First-principles data

At the DFT-r2SCAN level, an As vacancy near the As-terminated GaAs(001)/Al₂O₃ interface (3.6 Å into the GaAs from interface 1, the upper As-terminated (001) face of GaAs against Al2O3, at a site bonded to 4 Ga, Fermi level at the VBM of GaAs, against grey As) (remark: one site in one model; the defect moves or rebonds away from this site; not checked against measurements) shows a formation energy, charge state 0 of 3.14 eV.
At the r²SCAN+rVV10//rev-vdW-DF2 level, Rh(cod)Cp adsorbed on Rh(211) precovered with 1.1 (Cp) per nm² (1.78 nm² cell, cod: 1,5-cyclooctadiene) (remark: the same calculation in rev-vdW-DF2 missed its lab check on clean surfaces; the slab's lower magnetic state isn't used) shows a formation energy (against Rh(cod)Cp(g)) of -3.36 eV and a ΔE_ads relative to the clean surface (positive = weaker adsorption) of 0.40 eV.
At the RPBE//rev-vdW-DF2 level, N(CH₃)₂ adsorbed on Ru/Si-terminated CsCl-type RuSi(110) precovered with 6.2 C per nm² (in-plane cell area 0.97 nm²) (remark: the same calculation in rev-vdW-DF2 missed its lab check on clean surfaces; the surface itself rearranges; may include a further rebuilding of the surface) shows a formation energy referenced to gas-phase CH₄, NH₃ and H₂ of 1.48 eV and a ΔE_ads relative to the clean surface (positive = weaker adsorption) of -1.20 eV.
At the RPBE//rev-vdW-DF2 level, adsorbed cyclo-C(CH₃)(Si)CHCHCHCH on the Si-terminated (210) surface of HfSi (indexed with b < c < a) (remark: the same calculation in rev-vdW-DF2 missed its lab check; some starts fell apart, so it may be short-lived) shows a formation energy referenced to gas-phase CH₄, SiH₄ and H₂ of 7.67 eV.
At the optB88-vdW//rev-vdW-DF2 level, Ni(CH2CHCH2)Cp adsorbed on Al/Ni-terminated NiAl(110) precovered with 22.4 Ni per nm² (in-plane cell area 0.94 nm²) (remark: the same calculation in rev-vdW-DF2 missed its lab check on clean surfaces) shows an E_f vs. gas-phase Ni(CH2CHCH2)Cp of -3.33 eV.
According to rev-vdW-DF2, CH3CHCH adsorbed on Si-terminated CoSi2(111) precovered with 16.1 Si per nm² (1.12 nm² cell) (remark: this method missed its lab check on clean surfaces) has an energy of formation from CH₄(g) and H₂(g) of 2.32 eV and a ΔE_ads relative to the clean surface (positive = weaker adsorption) of 0.12 eV.
At the HISS level, an O vacancy near the interface of amorphous La2O3 on amorphous SiO2 (6.1 Å into the amorphous La2O3 from interface 1, at a site bonded to 4 La, Fermi level at the VBM of amorphous La2O3, against O2 molecules) (remark: one site in one model; includes a wider rearrangement of the stack; not converged with the cell's size; not checked against measurements) shows a formation energy, charge state +1 of 1.84 eV.
At the RPBE//rev-vdW-DF2 level, HCO adsorbed on Ru(0001) precovered with 2.0 CH2CHCHCH2 per nm² (1.02 nm² cell) (remark: the same calculation in rev-vdW-DF2 missed its lab check on clean surfaces; an adsorbed state may be short-lived) shows a formation energy referenced to gas-phase CH₄, H₂O and H₂ of 1.83 eV.
According to rev-vdW-DF2, cyclo[CCHCHCHCH] adsorbed on Al/Ir-terminated IrAl(110) precovered with 4.9 AlCl per nm² (in-plane cell area 1.02 nm²) (remark: this method missed its lab check on clean surfaces; the layer rearranges into a higher form than its reference, and a lower one may exist) has an energy of formation from CH₄(g) and H₂(g) of 6.21 eV and a ΔE_ads relative to the clean surface (positive = weaker adsorption) of 0.49 eV.
According to rev-vdW-DF2, Al(C₂H₅)₃I/D0_23-ZrAl₃(110) (Al-terminated) (remark: this method missed its lab check) has a formation energy relative to Al(s), CH₄(g), HI(g) and H₂(g) of 1.61 eV.
According to RPBE//rev-vdW-DF2, CH2OH adsorbed on Mo(110) precovered with 1.1 PhMe per nm² (in-plane cell area 1.75 nm²) (remark: the same calculation in rev-vdW-DF2 missed its lab check on clean surfaces) has a formation energy referenced to gas-phase CH₄, H₂O and H₂ of 1.65 eV.
At the RPBE//rev-vdW-DF2 level, CC(O)CHC(C)O adsorbed on Al/Cu-terminated η2-CuAl(001) (axes b < c < a) (remark: the same calculation in rev-vdW-DF2 missed its lab check) shows a formation energy referenced to gas-phase CH₄, H₂O and H₂ of 8.95 eV.
According to RPBE//rev-vdW-DF2, adsorbed cyclo[C(CH₂CH₃)CH₂CH₂CHCH] on the Al-terminated Ni₂Al₃(10-11) surface (remark: the same calculation in rev-vdW-DF2 missed its lab check) has an energy of formation from CH₄(g) and H₂(g) of 6.82 eV.
According to HSE06 (relaxed in HSE06), amorphous In₂O₃ containing an Cl_i defect (at a site where it relaxes in charge state -1 to a chloride ion with Cl–In bond lengths of 2.62, 2.68 and 2.88 Å, Fermi level at the CBM, relative to ½Cl₂) (remark: a learned potential made the glass; not checked against measurements; one site in one model; a lower form exists; includes a lasting rearrangement of the glass) has a formation energy of the defect in the -1 charge state of -0.08 eV.
At the HISS level, C on Si's site near the interface of nitrided SiO2 on the polar faces of 4H-SiC (2.7 Å into the amorphous SiO2 from interface 2, the C face, (000-1), of 4H-SiC against nitrided SiO2, at a site bonded to 4 O, Fermi level at the VBM of 4H-SiC, against graphite and Si) (remark: one site in one model; not checked against measurements) shows a formation energy, charge state 0 of 7.18 eV.
At the rev-vdW-DF2 level, NH2NH adsorbed on Ir(111) precovered with 2.9 PF3 per nm² (1.03 nm² cell) (remark: this method missed its lab check on clean surfaces) shows an energy of formation from NH₃(g) and H₂(g) of 0.37 eV and a ΔE_ads relative to the clean surface (positive = weaker adsorption) of 0.02 eV.
At the optB88-vdW//rev-vdW-DF2 level, SiH₃ at Si-terminated WSi₂(112) (tetragonal polymorph) precovered by 4.0 N(CH₃)₂ per nm² (in-plane cell area 1.24 nm²) (remark: the same calculation in rev-vdW-DF2 missed its lab check on clean surfaces) shows an energy of formation from SiH₄(g) and H₂(g) of -0.47 eV.
According to r²SCAN+rVV10//rev-vdW-DF2, adsorbed Al(CH₃)₂ on CoAl(110) (mixed Al/Co termination, Al precoverage 14.3 nm⁻²) (in-plane cell area 0.91 nm²) (remark: the same calculation in rev-vdW-DF2 missed its lab check on clean surfaces; an adsorbed state may be short-lived; the slab's lower magnetic state isn't used) has a formation energy referenced to solid Al and gas-phase CH₄ and H₂ of 0.74 eV and a ΔE_ads relative to the clean surface (positive = weaker adsorption) of 0.78 eV.
According to r²SCAN+rVV10//rev-vdW-DF2, H/NbSi₂(10-12) (adatom, Si-terminated surface, preadsorbed Br at 6.5 nm⁻²) (in-plane cell area 1.53 nm²) (remark: the same calculation in rev-vdW-DF2 missed its lab check on clean surfaces; the surface itself rearranges) has an energy of formation from H₂(g) of -0.29 eV and a ΔE_ads relative to the clean surface (positive = weaker adsorption) of 0.25 eV.
According to DFT-r2SCAN, an As-vacancy defect near the interface of pseudomorphically strained In₀.₅Al₀.₅As on In₀.₅Ga₀.₅As(001) (2.2 Å into the In0.5Al0.5As from interface 1, at a site bonded to 2 Al + 2 In, Fermi level at the VBM of In0.5Ga0.5As, against grey As) (remark: one site in one model; the defect moves or rebonds away from this site; not converged with the cell's size; not checked against measurements) has a formation energy, charge state -3 of 5.71 eV.
At the HSE06+D3(BJ) level, an interstitial H atom close to the interface of amorphous Al₂O₃ with single-layer MoS₂ (2.4 Å into the amorphous Al2O3 from interface 1, bonded to 1 O at charge +1, bonded to 1 H at charge -1, Fermi level at the VBM of monolayer MoS2, against H2 molecules) (remark: one site in one model; not checked against measurements) shows a formation energy, charge state 0 of 2.21 eV.
According to DD-PBE0, F on O's site in amorphous Ga-Zn oxide (Ga:Zn = 5:1) (at an O site originally bonded to Ga at 1.90 Å, Ga at 1.92 Å, Zn at 2.01 Å, Zn at 2.12 Å, Fermi level at the conduction band minimum, against ½F2 and ½O2) (remark: a learned potential made the glass; not checked against measurements; one site in one model; includes a lasting rearrangement of the glass) has a formation energy of the defect in the +1 charge state of 0.10 eV.
According to rev-vdW-DF2, atomic Mo adsorbed on Si-terminated Mo3Si(110) precovered with 14.8 Si per nm² (1.35 nm² cell) (remark: this method missed its lab check on clean surfaces; the layer has a lower arrangement that the search missed) has a formation energy with respect to Mo(s) of 0.62 eV and a ΔE_ads relative to the clean surface (positive = weaker adsorption) of -0.57 eV.
At the rev-vdW-DF2 level, SiH2CH3 adsorbed on Si-terminated tetragonal MoSi2(112) precovered with 3.6 (Cp) per nm² (in-plane cell area 1.65 nm²) (remark: this method missed its lab check on clean surfaces; the layer rearranges into a higher form than its reference, and a lower one may exist; the search may have missed a lower arrangement of the layer) shows a formation energy referenced to gas-phase CH₄, SiH₄ and H₂ of 0.17 eV.
At the HSE06 (relaxed in HSE06) level, oxygen vacancy (V_O) in amorphous indium gallium tin oxide with In:Ga:Sn = 1:1:1 (averaged across sites, EF at the CBM, relative to half the O₂ energy) (remark: a learned potential made the glass; not checked against measurements; some of its traps are shallow in r2SCAN, and may ionise in a larger cell) shows a formation energy of the defect in the 0 charge state of 3.09 eV.
At the optB88-vdW//rev-vdW-DF2 level, Pt(CH3)Cp adsorbed on Pt(111) (remark: the same calculation in rev-vdW-DF2 missed its lab check; an adsorbate's ring lies on the surface, and has nearly left its metal) shows a formation energy referenced to solid Pt and gas-phase CH₄ and H₂ of 5.29 eV.
According to DFT-HSE06, interstitial H near the GeO₂/Ge(111) interface (2.2 Å into the amorphous GeO2 from interface 1, bonded to 1 O at charge +1, bonded to 1 O at charge -1, Fermi level at the VBM of Ge, against H2 molecules) (remark: one site in one model; the H stays a proton, with its electrons on the stack's own atoms; not checked against measurements) has a formation energy, charge state 0 of 0.53 eV.
At the DFT-r2SCAN level, a Si vacancy near the interface of HfO₂/SiO₂ on Si₀.₇₅Ge₀.₂₅(001) pseudomorphically strained to Si (4.5 Å into the Si0.75Ge0.25 from interface 4, the lower (001) face of Si0.75Ge0.25 against SiO2, at a site bonded to 1 Ge + 3 Si, Fermi level at the VBM of Si0.75Ge0.25, against Si) (remark: one site in one model; includes a wider rearrangement of the stack; not converged with the cell's size; not checked against measurements) shows a formation energy, charge state +1 of 3.35 eV, a formation energy, charge state -1 of 3.28 eV and a formation energy, charge state -2 of 3.81 eV.
At the HSE06 (relaxed in HSE06) level, interstitial O in amorphous In-Ga-Zn oxide (In:Ga:Zn = 3:2:1) (at a site where it rests at charge 0 as a peroxide ion, with O bonded to Ga at 1.88 Å, In at 2.26 Å, and O bonded to In at 2.10 Å, In at 2.24 Å, Fermi level at the conduction band minimum, against ½O2) (remark: a learned potential made the glass; not checked against measurements, and a related check on crystals missed; one site in one model) shows a formation energy of the defect in the 0 charge state of 0.80 eV, a formation energy of the defect in the -1 charge state of 0.48 eV and a formation energy of the defect in the -2 charge state of -1.00 eV.
At the DFT-HSE06 level, N-on-O substitutional defect near the amorphous HfO₂/amorphous InGa₃Zn₂O₈ heterointerface (0.6 Å into the amorphous InGa3Zn2O8 from interface 1, at a site bonded to 1 Ga + 1 Hf + 1 Zn, Fermi level at the VBM of amorphous InGa3Zn2O8, against N2 molecules and O2 molecules) (remark: one site in one model; includes a wider rearrangement of the stack; not converged with the cell's size; not checked against measurements) shows a formation energy, charge state +4 of -5.66 eV, a formation energy, charge state +3 of -3.63 eV, a formation energy, charge state +2 of -1.17 eV and a formation energy, charge state +1 of 1.57 eV.
According to r²SCAN+rVV10//rev-vdW-DF2, CH₂CCHC(CH)O(ads) on RuAl(110) with Al/Ru termination (remark: the same calculation in rev-vdW-DF2 missed its lab check; the slab's lower magnetic state isn't used) has a formation energy referenced to gas-phase CH₄, H₂O and H₂ of 5.74 eV.
According to HISS, interstitial H atom in the vicinity of the a-ZrO₂/a-Al₂O₃ interface (distance to interface 2 = 0.3 Å, in a-Al₂O₃, CN(O) = 1 at q = +1, CN(Zr) = 2 at q = -1, EF - E_VBM(a-ZrO₂) = 0, μ referenced to H₂ molecules) (remark: one site in one model; not checked against measurements) has a formation energy, charge state +1 of -3.55 eV and a formation energy, charge state -1 of 4.71 eV.